a collision-limit estimate on r²SCAN-D4//PBE0-D3(BJ) with Lindemann falloff predicts that the gas-phase reaction cyclo[CH2CH2CH2CH2CH2CH2CHCH] → cyclo[CH2CH2CH2CHCH2CH2CHCH] + H (remark: not checked against measurements) has a log10 of an upper bound on the rate constant in s⁻¹ at 300 °C, in 100 Pa of N₂ of -15.8. a collision-limit estimate on PBE0-D3(BJ) with Lindemann falloff gives the gas-phase reaction Ir(EtCp)(chd) → Ir(EtCp) + chd (chd: 1,3-cyclohexadiene) (remark: not checked against measurements; the products need a change of spin) a log10 of an upper bound on the rate constant in s⁻¹ at 300 °C, in 100 Pa of N₂ of -20.5.